DFT results

## underdense amorphous InGaZnO$_4$ of density 5.53 g/cm³, O atom (bonded to 1 In, 1 Ga and 1 Zn; 3.35 Å from the defect) at an O vacancy holding one H (charge +1; as H on metal; the missing O was bonded to 2 In, 1 Ga and 1 Zn; nearest metals Ga at 1.8 Å, In at 2.2 Å, In at 2.6 Å, Zn at 3.6 Å and Zn at 3.7 Å)
r2SCAN results
remark: not checked against measurements; a learned potential made the glass; includes a lasting rearrangement of the glass; without the cell's charged background, about 0.2 eV higher per unit of positive charge; with the core hole its sign may differ
initial-state O 1s core-level shift (CLS) from the mean O binding energy in the defect-free film: -0.06 eV
ΔE$_B$(O 1s, initial state) with respect to the same site in the defect-free cell: 0.19 eV